With PBE+D3(BJ), we obtain for Ga<sub>9</sub>In<sub>2</sub>AlSe<sub>3</sub>S<sub>9</sub> (P31m) a hole effective mass (harmonic mean over directions) of 0.375 mₑ and a ΔE<sub>mix</sub> vs. P3m1 InGa<sub>3</sub>SeS<sub>3</sub> and P3m1 AlGa<sub>3</sub>SeS<sub>3</sub> of -7.549 meV per atom.
With DFT (PBE), we obtain for sodium lithium carbonate (C2/m) (remark: doubtful: it includes the strain energy of another functional's geometry) a formation enthalpy of -1.73 eV atom⁻¹.
With DFT (PBE), we obtain for B2SbAs (P-4m2) a cell length a of 3.568 Å and a c-axis lattice parameter of 5.070 Å.
With DFT (PBEsol), we obtain for ordered FeNiTlTe<sub>1.5</sub>S<sub>0.5</sub> (C2) (remark: not the ground state) a D<sub>calc</sub> of 8.194 g/cm³, an average nearest-neighbor distance of 2.512 Å, a cell length a of 5.326 Å, a lattice parameter b of 15.03 Å, a c-axis lattice parameter of 5.329 Å and a conventional unit cell angle β of 90.08 °.
With SCAN, we obtain for GaIn<sub>2</sub>P<sub>3</sub> (I-4m2) (remark: doubtful: it includes the strain energy of another functional's geometry) a formation enthalpy of -0.36 eV atom⁻¹.
With DFT (PBE), we obtain for manganese replacing nickel (Mn<sub>Ni</sub>) in Al<sub>2</sub>NiRu (Fm-3m) (1 in every 8 substituted) a cell length a of 5.902 Å, a mean distance between the dopant and its 8 nearest neighbours of 2.514 Å and a ΔV/V (per-atom volumes) of 0.197 %.
Calculations on Bi4Sb2Te9 (C2/m) with PBE+D3(BJ) yield an average interlayer spacing of 10.06 Å.
With DFT (PBEsol), we obtain for the (11-20) face of ordered ZrCoP<sub>0.5</sub>Sb<sub>0.5</sub> (R3m) (d<sub>slab</sub> = 4.2 Å) (remark: doubtful: it includes the strain energy of another functional's geometry) a surface energy per unit area of 1.99 J m-2.